* B2CoMo2 (Immm, orthorhombic): TASK (remark: not checked against measurements) Sharvin conductance per unit area through the (001) plane 0.586 ×10¹⁵ S/m², Sharvin conductance per unit area through the (100) plane 0.728 ×10¹⁵ S/m², Sharvin conductance per unit area through the (010) plane 0.801 ×10¹⁵ S/m², Sharvin conductance per unit area through the (110) plane 0.747 ×10¹⁵ S/m², Sharvin conductance per unit area through the (101) plane 0.711 ×10¹⁵ S/m², Sharvin conductance per unit area through the (011) plane 0.747 ×10¹⁵ S/m²
* an isolated pair of neutral Y and Zr atoms, lowest electronic state found, the interaction energy over the bare nuclei's repulsion: scalar-relativistic r²SCAN (remark: not checked against measurements; r2SCAN's free Zr atom has a configuration that isn't the lowest in CCSD(T)) Coulomb screening factor for atoms 1.8 Å apart 0.000328, Coulomb screening factor for atoms 2 Å apart 2.39e-05, Coulomb screening factor for atoms 2.2 Å apart -0.000116, Coulomb screening factor for atoms 2.4 Å apart -0.000174
* surface reaction CH3NC(ads) + O(ads) → CH2NC(ads) + OH(ads) on Cu(111): rev-vdW-DF2 breaking C-H bond distance at the TS 1.52 Å, r(H···O) of the newly forming bond in the transition structure 1.14 Å, transition-state imaginary-mode wavenumber with immobile slab atoms, sign dropped 928 1/cm, transition-state net Bader charge of the adsorbate -1.07 e, zero-point vibrational energy correction to the forward reaction barrier -0.15 eV
* shorted KNbO3-based FeCAP (P4mm phase, (001) orientation) with Ir(001) electrodes, 17 cation planes thick, ending in NbO2, fcc Ir strained to fit the film, abrupt single-domain model: r²SCAN+rVV10 (remark: this method missed its lab check; sensitive to the k-mesh; carriers spilled into the film in r2SCAN+rVV10, so barriers and fields reflect a pinned band edge, not the interface; includes any change in the interface's bonding) n-type Schottky barrier for P away from the electrode relative to P toward it 0.75 eV, n-type Schottky barrier shift for P away from the electrode relative to P toward it, rescaled to a thick ferroelectric layer 1.14 eV, eff. screening length 0.134 Å
* cubic diamond (C), substitutional Li dopant, net charge +1 e, 2 unpaired e⁻, Li relaxed away from the ideal site: DFT-HSE06 (remark: from a small supercell, whose images affect the defect strongly) lithium–carbon separation (3 closest C atoms neighbouring Li or its initial position) 1.72 Å, Li–C distance (4th nearest C among the neighbors of Li and of its original site) 2.24 Å
* underdense amorphous InGaZnO4 of density 5.53 g/cm³, O atom (neighbours Ga at 1.84 Å (which has 4 O), Zn at 1.89 Å (4 O), Zn at 1.96 Å (4 O)), quenched structure 1, no defects, broadening of 1 eV, energy axis shifted so the ZnO peak matches experiment: LAK with a full core hole on r²SCAN geometries (remark: such values missed their lab check; a learned potential made the glass) O K-edge absorption onset at a cross section of 0.25 Mb 532.21 eV, spectral centroid E_c of the oxygen K-edge absorption in the range 528 to 548 eV 538.80 eV, O K-edge XANES peak energy (peak 1 of 2) 534.0 eV, energy position of oxygen K-edge XANES peak 2 of 2 537.4 eV
* vacancy-compensated Ca-doped Pca2₁ Hf0.5Zr0.5O2, Ca on 3.12% of cation sites and vacancies on 1.56% of O sites, ε = +1% (biaxial), (111) film, Zr16Hf15CaO63 SQS supercell, uniform P reversal along the tetragonal-mediated path: r²SCAN+rVV10 mean displacement of the anion sublattice relative to the cation sublattice 0.512 Å, effective charge of an anion over its travel -1.96 e
* the gas-phase dissociative electron attachment e⁻ + CoH(CO)3 → Co(CO)3⁻ + H: B2GP-PLYP-D3(BJ)//ωB97X-D3(BJ) (remark: not checked against measurements; the double hybrid and the other functionals disagree) E_th (thermochemical, 0 K) -1.50 eV